Simulation summary

CeMo2CSi2 in P4/mmm, no. 123, Al substitutional on Si (AlSi), 1/8 substitution; HSE06; energy of substitution: 0.61 eV
Mg4IrNiIn2 in P-6m2, Mn substituting for Mg (next to 3 In, 3 Ir, 4 Mg and 1 Ni), 1 in 16; r²SCAN; energy of substitution: 0.19 eV
Zr3Ti2Sb3 in P63/mcm, no. 193, Nb substitutional on Ti (NbTi), 1/8 substitution; PBEsol; energy of substitution: 0.52 eV
cubic antiperovskite Ca3GeO in Pm-3m, Ta substituting for Ca, 1 in 24; r2SCAN+D3(BJ)-ATM; energy of substitution: 3.96 eV